DFT results

We ran PBEsol on r2SCAN+rVV10 geometries on F-doped 180° (100) domain wall (F on the O site) in the polar orthorhombic Pca2_1 phase of HfO₂ (with the tetragonal pattern reversed and the polar layers in register, charge +1, defect at (0.25, 0.75, 0.25) of the non-polar parent's cell, 3-fold O site, one defect per 51 Å² of wall) (remark: not checked against measurements; the wall slides freely from some places; uncorrected for its images' field, which can attract the wall) and found that its domain-wall binding energy of the defect (positive = bound) is 0.280 eV. We ran LAK on oxygen vacancy in TiN(001)/a-Ta₂O₅/TiN(001) stack with 5.2 extra O atoms per nm² (in amorphous Ta₂O₅, 4.2 Å from the outermost electrode layer at interface 2, site with 2 Ta nearest neighbours, areal density 8.6×10¹³ cm⁻²) (remark: one site in one model; only metastable here; not checked against measurements) and found that its E_f at the electrode's EF (O₂ molecule reference) is 5.78 eV, its E_scav of this O onto an interior N site of the electrode, that N pushed towards or into the interface (negative = favourable) is 6.13 eV, its E_scav(O), this site → pre-existing V_N in the electrode (negative = exothermic) is 1.18 eV and its relocation energy of oxygen from this site to the nearest interface (negative if favorable) is 2.41 eV.